Calculated properties

actinium tantalum oxide AcTa2O6 (Cmcm); r2SCAN+rVV10; density 8.96 g/cm³; cohesive energy 7.51 eV/atom; states at Fermi level 0.188 per eV per atom
CuRhO2 (P63/mmc); DFT (r2SCAN); net magnetic moment 0.00 μB/atom
GeSiB5 (Cm), (021) surface; r2SCAN+rVV10 (remark: may be polar); surface energy 2.71 J/m2
HfSnO4 (Cmmm); an optimally tuned hybrid with spin-orbit coupling; calculated band gap 4.87 eV
Cs2 Ga1 O1 Rb1 S2 (P2_1/c); DD-r2SCANH with spin-orbit coupling; calculated band gap 5.05 eV
Ba2Te7O16 (P1); hybrid DFT (HSE06); net magnetic moment 0.00 μB/atom
copper beryllium fluoride CuBeF4 (C2/c), temperature: 300; Boltzmann equation in the hybrid HSE06; mean width of the phonons, as a share of their frequency, in HSE06 at 300 K 3.5 %; share of the lattice thermal conductivity that is tunnelling between modes at 300 K by the Boltzmann equation in HSE06 12.75 %
As1 Bi2 S2 (C2/m); strained cells' levels (r2SCAN, without spin-orbit coupling); holes' deformation potential 1.3 eV
Cs2 Ge2 O3 (I2_13); TASK; calculated excess of the least direct gap over the band gap in TASK 0.00 eV
Sc3Zr2N5 (R-3m); DFT (r2SCAN); formation energy -2.12 eV/atom
B10 Mg7 Si2 (P-6m2); DFT (r2SCAN); formation energy -0.11 eV/atom
gallium aluminum oxide GaAlO3 (R32); DFT (r2SCAN); mass that the first step takes up from ice 6.2 %
RbSc2NbO6 (C2/m); PBE0; net magnetic moment 0.00 μB/atom
Ti-Ni-Ga compound TiNi2Ga2 (P-3m1); DFT (r2SCAN); net magnetic moment 0.00 μB/atom
Ag2 Se1 Si1 Te2 (Cmc2_1); HSEsol; net magnetic moment 0.00 μB/atom
lithium manganese nitride Li2Mn2N3 (C2/m), (31-1) slab; DFT (r2SCAN); surface energy 0.82 J/m2
Sc-Pd-Ga compound Sc2PdGa8 (P4/mmm); DFT (r2SCAN); root-mean-square Fermi velocity 7.37 10⁵ m/s; plasma frequency along a 6.01 eV; plasma frequency along b 6.01 eV; plasma frequency along c 3.81 eV
bismuth tantalum sulfide BiTa3S6 (P6_322); hybrid DFT (HSE06); volume 20.5 Å³/atom
TiV5B8 (P-4m2); DFT (r2SCAN); density 5.38 g/cm³; energy above competing phases 16 meV/atom; cohesive energy 6.47 eV/atom; states at Fermi level 0.29 per eV per atom
In2 O10 Sb3 (P-42_1m); DFT-PBEsol; volume 12.6 Å³/atom
ruthenium silicide RuSi (F-43m); HSEsol; electronic permittivity 40.40; lowest optical vibration at Γ 420 cm⁻¹; highest vibration at Γ, with the longitudinal shift 458 cm⁻¹
B16 Cs2 F24 N16 Si3 Sn5 (P1); hybrid DFT (HSE06) (remark: without LO-TO splitting); highest zone-center phonon frequency 1545 cm-1
magnesium titanium oxide Mg2Ti3O8 (P6_3mc); r2SCANh (remark: without LO-TO splitting); highest zone-center phonon frequency 749 cm-1
Bi1 I1 O7 S1 (P2_1/c); r2SCAN+rVV10; bulk modulus 64 GPa